First-principles data

[DFT-r2SCAN] MgVAsO6 (Cm), +0.75% uniaxial strain along [001]: volume per atom = 12.2 A^3/atom